Calculated properties

According to HSE06 (relaxed in HSE06), an interstitial O2 molecule in amorphous Ga-Zn oxide (Ga:Zn = 5:1) (mean over sites beside voids) (remark: a learned potential made the glass; not checked against measurements; it may sooner change its charge at most sites; a lower hop is often missed; one hop doesn't show how mobile it is) has a lowest activation barrier ΔE‡ for single-step O2 migration (charge 0) of 1.83 eV.
According to r2SCAN ΔSCF on r2SCAN+rVV10 geometries, an N atom (in C8H21HfN2O; bonded to 2 C and Hf; one of 2 alike) of the adsorbed product of the step O-Hf(NEt2)3* + H2O → O-Hf(NEt2)2(OH)* + HNEt2 (earlier: Hf(NEt2)4 binds at O-H and loses NEt2 as HNEt2) on α-cristobalite SiO2(101) surface with 4.9 single silanol groups per nm² (θ = 0.61 nm⁻²) (remark: not checked against measurements; the product may have lower forms) has a N 1s XPS chemical shift relative to N bonded to 2 C and Hf in gaseous TDEAH, Hf(NEt2)4 of 0.02 eV and an initial-state part of the N 1s shift (relative to N bonded to 2 C and Hf in gaseous Hf(NEt2)4) of 0.42 eV.
At the r2SCAN meta-GGA level, the Ga_Si-S_C associate in 4H-carborundum (4H polytype, charge +1, on the Si site with 4 C at 1.89 to 1.90 Å and the C site with 4 Si at 1.89 Å, atom: S with 3 Si at 2.15 to 2.17 Å and 1 Ga at 2.27 Å, part of the defect) shows a ground-state q_Bader(S) of -1.51 e.
At the TASK on r2SCAN geometries level, heavily arsenic-doped GaN (P63mc, 6.25% of the nitrogen replaced, 2.7×10²¹ dopant atoms/cm³) (periodic charge-neutral doping, pristine r2SCAN lattice constants, SOC not included) (remark: not checked against measurements) shows a scattering potential of the dopant for conduction electrons (product of cell volume and r.m.s. matrix element, wave vector change 0.61 Å⁻¹, 1.21 eV from the band edge) of 66 eV Å³.
At the rev-vdW-DF2 level, the reaction AlH(CH3)2* → AlH(CH3)* + CH3* on Al-terminated RuAl(100) precovered with 1.9 chd per nm² (1.61 nm² cell, chd: 1,3-cyclohexadiene) shows an Al-C bond length in the transition state (breaking bond) of 3.70 Å, an abs(ν_imag) at the TS, rigid slab of 200 cm⁻¹, a net Bader charge on the adsorbate in the activated complex of -0.52 e and a zero-point energy contribution to the forward activation barrier of -0.06 eV.
At the LDA on r2SCAN+rVV10 geometries level, (001)-oriented polar orthorhombic Hf0.5Zr0.5O2 (space group Pca2_1) between short-circuited nitrogen-terminated VN(111) electrodes (8 cation monolayers, chemically ordered, rocksalt VN epitaxially strained to the ferroelectric, atomically sharp interfaces, monodomain, P referenced to the Fm-3m fluorite phase) (remark: not checked against measurements; an electrode reconstructed; sensitive to spin) shows an electric field in the film perpendicular to the interfaces (positive in the polarisation direction) of 8.1 MV/cm.
According to optB88-vdW//rev-vdW-DF2, surface-bound SiF3CH3 on silicon-terminated Mo5Si3(110) (remark: the same calculation in rev-vdW-DF2 missed its lab check) has an E_ads (negative if bound) of -0.40 eV and a formation energy referenced to gas-phase CH4, SiH4, HF and H2 of -4.42 eV.
At the LDA on r2SCAN+rVV10 geometries level, a freestanding ZrO2 membrane with (001) faces and 6 cation layers, derived from the polar oIII polymorph (Pca2_1) (polar direction c, 1×2 lateral cell, positive face capped with 2 OH⁻ and negative face with 2 H⁺, 2 Sm atoms on the Zr sublattice and 1 vacant O site per 53 Å² cell, dopants confined to the outermost cation layer of the positive-polarity face) (remark: not checked against measurements; includes a lasting rearrangement of the host; sensitive to the arrangement of H) shows a doping-induced shift of the vacuum level at the positive polar face relative to that at the negative polar face of -0.23 eV.
At the ωB97X-D3(BJ) level, the gas-phase protolysis Pt(CH3)(cod)F + HF → Pt(cod)F2 + CH4 (cod: 1,5-cyclooctadiene) shows a Δ‡S at 298 K and 1 bar (singlet PES, referenced to separated reactants) of -151.9 J/(mol K) and a ZPE contribution to ΔH‡ relative to the separated reactants on the singlet surface of -1.6 kJ mol⁻¹.
According to r2SCAN+rVV10, the etch step (*Ge)SiH2F → *GeH + SiHF(g) (SiHF leaving) on Ge(111) with a single hydrogen atom chemisorbed on each first-layer germanium atom (periodic slab with a lateral area of 1.25 nm²) (remark: its k-points omit Γ, so the gap may be too wide) has a theoretical energy gap Eg of the thin slab with its surface states prior to the reaction of 1.48 eV and a theoretical gap between the highest occupied and lowest unoccupied levels of the thin slab, surface states included, after the step and loss of any gaseous product of 1.49 eV.
According to binary-encounter-Bethe (BEB) theory on G0W0 levels//ωB97X-D3(BJ), gaseous TeO2(OH) (name: hydroxodioxotellurium) (remark: not checked against measurements) has a total electron impact ionisation cross-section at 100 eV of 9.20 Å², a total electron impact ionisation cross-section at 200 eV of 7.69 Å², a total electron impact ionisation cross-section at 500 eV of 4.71 Å² and a total electron impact ionisation cross-section at 1000 eV of 2.90 Å².
According to r2SCAN+rVV10, one Kr atom in amorphous Zr2Al2O7 (at one cell's bottleneck, centred 1.89 Å from the nearest atom of the undisturbed glass, closest contact Kr to O 2.47 Å, at the transition state) (remark: a learned potential made the glass; bonds of the glass change; a lower path may be missing) has a net atomic charge on Kr (Bader) of -0.04 e, a max. atomic displ. (host atoms) of 1.24 Å, a host strain energy of 3.51 eV and a strain energy remaining after removal of the gas of 0.81 eV.
According to r2SCAN+rVV10, tetragonal (P4mm) PbZr0.5Ti0.5O3(001) sandwiched between short-circuited Ir(001) electrodes (17 cation planes thick, ending in PbO, ordered alloy, fcc Ir strained to fit the film, abrupt single-domain model, planes counted from the interface that the polarization points away from) (remark: not checked against measurements) has a N(EF) in cation plane 13 of 9.5e-05 per eV per cation, a N(EF) in cation plane 14 of 0.00092 per eV per cation, a N(EF) in cation plane 15 of 0.0022 per eV per cation, a N(EF) in cation plane 16 of 0.019 per eV per cation and a N(EF) in cation plane 17 of 0.082 per eV per cation.
At the r2SCAN+rVV10//rev-vdW-DF2 level, the reaction cyclo[CH2CHCHCH2CHCHCHCH]* + O* → cyclo[CH2CHCHCHCHCHCHCH]* + OH* on Rh(100) (remark: the same calculation in rev-vdW-DF2 missed its lab check) shows an E_act vs. separately adsorbed reactants of 1.19 eV.
According to DD-PBE0 on HSE06 geometries, the Zn_Al-H_i associate in wurtzite aluminium nitride (charge +1, spin 1/2, about Cs symmetry, nucleus: Al with 4 N at 1.88 to 1.90 Å, 4.94 Å from the atom with the most spin, mean of 2 alike) has an e²qQ/h of ²⁷Al of -1.87 MHz and a Voronoi spin population of the atom of 0.004 electrons.
At the r2SCAN with half a core hole level, an O atom (of a hydroxyl; neighbours Ga at 1.89 Å (which has 5 O), In at 2.10 Å (6 O), Zn at 2.27 Å (5 O); H at 0.990 Å; 0.99 Å from the defect) at interstitial H (charge +1; as a hydroxyl; nearest metals Ga at 2.4 Å, Ga at 2.5 Å, Ga at 2.6 Å, In at 2.8 Å and Zn at 2.8 Å) in amorphous oxide with a metal composition of In:Ga:Zn = 2:3:1 (1 eV broadening, energies calibrated against the measured ZnO peak) (remark: not checked against measurements; a learned potential made the glass) shows an absolute height of the 1st of 3 peaks in the oxygen K-edge absorption spectrum of 0.78 Mb, an O K-edge XAS peak cross-section (peak 2 of 3) of 1.46 Mb and an oxygen K-edge X-ray absorption cross section at peak 3 of 3 of 0.50 Mb.